compound; system; functional; remark; result
short-circuited Pd(111)/Hf0.5Zr0.5O2(001)/Pd(111) capacitor with a polar Pca2_1 film; tFE = 8 cation layers, ordered alloy, Pd (FCC) strained to match the FE, single domain, abrupt metal/FE interfaces, P = 0 for cubic fluorite; PBEsol in Quantum ESPRESSO on r2SCAN+rVV10 geometries; "not checked against measurements; the electrode is strained by up to 5.4%"; out-of-plane electric field in the film (negative if it opposes the polarization) 3.7 MV/cm
a shorted capacitor of polar (Pca21) Hf0.5Zr0.5O2 (001) between LaO-ended LaNiO3(001) electrodes; 8 cation planes thick, ordered alloy, cubic perovskite LaNiO3 strained to fit the film, abrupt single-domain model, polarization counted from cubic fluorite; LDA on r2SCAN+rVV10 geometries; "not checked against measurements; the electrode is strained by up to 6.2%; an electrode reconstructed"; out-of-plane electric field in the film (negative if it opposes the polarization) -2.1 MV/cm
wurtzite Ga0.67Sc0.33N(0001) sandwiched between short-circuited Ti-terminated TiB2(0001) electrodes; 8 cation planes thick, ordered alloy with zigzag chains of the rarer cation, AlB2-type TiB2 strained to fit the film, single domain; PBEsol on r2SCAN+rVV10 geometries; "not checked against measurements; the electrode is strained by up to 5.3%; an interface reacted; rough, as the potential in the film isn't linear"; out-of-plane electric field in the film (negative if it opposes the polarization) 1.9 MV/cm
(100)-oriented tetragonal Hf0.5Zr0.5O2 film (P42/nmc) sandwiched between short-circuited tantalum-terminated TaN(111) electrodes; 8 cation planes thick, ordered alloy, clamped to the polar phase's lattice, pseudocubic indices, fourfold axis in the plane along the polar phase's long axis, rock-salt TaN strained to fit the film, abrupt single-domain model; RPBE on r2SCAN+rVV10 geometries; "not checked against measurements; some inner layers became distorted; an electrode reconstructed; rough, as the potential in the film isn't linear"; out-of-plane electric field in the film (magnitude) 0.4 MV/cm
a shorted capacitor of polar (Pca21) HfO2 (001) between Ir(111) electrodes; 8 cation planes thick, fcc Ir strained to fit the film, abrupt single-domain model, polarization counted from cubic fluorite; self-consistent HSE06 on r2SCAN+rVV10 geometries; "not checked against measurements; the electrode is strained by up to 6.4%; a hybrid is unreliable in the metal"; out-of-plane electric field in the film (negative if it opposes the polarization) 1.3 MV/cm
wurtzite ZnO(0001) thin film sandwiched between RuAl(110) electrodes under short-circuit conditions; monodomain ferroelectric 8 cation layers thick, CsCl-type RuAl constrained to its in-plane lattice, abrupt interfaces; RPBE on r2SCAN+rVV10 geometries; "not checked against measurements; the electrode is strained by up to 6.2%; an electrode reconstructed; carriers spilled into the film in r2SCAN+rVV10, so barriers and fields reflect a pinned band edge, not the interface"; out-of-plane electric field in the film (negative if it opposes the polarization) 5.9 MV/cm
short-circuited Ru(0001)/ZrO2(111)/Ru(0001) capacitor with a polar Pca2_1 film; abrupt-interface single-domain slab with 8 cation planes, film lattice imposed in plane on hcp Ru, zero of polarization at cubic fluorite; RPBE on r2SCAN+rVV10 geometries; not checked against measurements; out-of-plane electric field in the film (negative if it opposes the polarization) 1.1 MV/cm
short-circuited W(110)/Hf0.5Zr0.5O2(001)/W(110) capacitor with a polar Pca2_1 film; 8 cation planes thick, ordered, bcc W electrode strained to the film, abrupt single-domain, cubic fluorite reference for P, outermost cation plane at the top interface fully replaced by Ta, 1/2 O excess per outermost cation there, P oriented away from the top interface; RPBE on r2SCAN+rVV10 geometries; not checked against measurements; out-of-plane electric field in the film (negative if it opposes the polarization) 0.1 MV/cm